Computed values

- In4Hf2SnO12 (P1): WC (remark: doubtful: it includes the strain energy of another functional's geometry) energy of mixing from In4Sn3O12 and In4Hf3O12 in the P1 structure 8.695 meV/atom